1. LiNiH2 (P4/mmm): r2SCAN (remark: doubtful: it includes the strain energy of another functional's geometry) mixing energy relative to NiH and LiH in the Fm-3m structure 10.91 meV per atom
2. SiGe (P-6m2), -3.6% biaxial strain in the (10-10) plane, other dimensions held: GFN1-xTB (tight binding) energy relative to the unstrained structure 37.80 meV per atom, direction-averaged in-plane stress σ_ip (positive for tension) -7.879 GPa